First-principles data

According to PBEsol on HSE06 geometries, Al on Sn's site next to Nb on Sn's site in rutile SnO2 [P42/mnm] (charge +1, spin 1/2, about Cs symmetry, nucleus: Sn with 6 O at 2.01 to 2.22 Å, 2.22 Å from the atom with the most spin) (remark: the isotropic part lacks core polarization) has an isotropic ¹¹⁹Sn hyperfine coupling a of 117 MHz and an axial ¹¹⁹Sn hyperfine coupling b (A∥ = a + 2b) of 3.22 MHz.